DFT results

crystal & symmetry & system & method & remark & E$_{form}$ at the VBM (q = +5) [eV] & E$_{form}$ at the VBM (q = +4) [eV] & E$_{form}$ at the VBM (q = +3) [eV] & E$_{form}$ at the VBM (q = +2) [eV] & E$_{form}$ at the VBM (q = +1) [eV] & E$_{form}$ at the VBM (q = 0) [eV] \\
\hline
Pb$_2$ZrTiO$_6$ (lead zirconate titanate 50/50) & R3m, rhombohedral & W$_\text{i}$, under the most favourable growth conditions for the dopant, Δμ_W = -2.56 eV relative to the elemental phase & r2SCAN with HSE06 band edges & a lower state may be missing; not checked against measurements & -5.10 & -3.11 & -0.75 & 1.80 & 4.51 & 7.45 \\